When Li2NiF5 (Immm) is calculated with r2SCAN+U, the highest magnetic moment on any atom is 0.89 μB, the magnetisation μ_0M is 0.00 T and the energy of the lowest non-ferromagnetic order relative to the ferromagnetic state is -78 meV per magnetic atom.